r2SCAN+rVV10 on rescaled r2SCAN geometries gives the V_Sc–F complex in Al3Sc (space group Pm-3m, no. 221) (remark: not checked against measurements) a log10 of the vacancy concentration per host atom required to trap 50% of the F at 100 °C of -13.2, a log10 of the vacancy concentration per host atom required to trap 50% of the F at 400 °C of -7.5 and a log10 of the vacancy concentration per host atom required to trap 50% of the F at 800 °C of -4.8.